O dangling bond (backed by one Si) near the interface of SiO2 on Si(110), 5.8 Å into the amorphous SiO2 from interface 1; HSE06 (remark: one site in one model; one charge is only metastable; this method missed its lab check); thermodynamic transition level ε(0/-1) relative to the Si valence band maximum -0.41 eV; trap level depth E_c − E_t for the 0/-1 transition, relative to E_c of silicon 1.54 eV; (0/-1) charge transition level above the VBM of amorphous SiO2 3.13 eV; E_CBM(a-SiO2) − ε(0/-1) 4.34 eV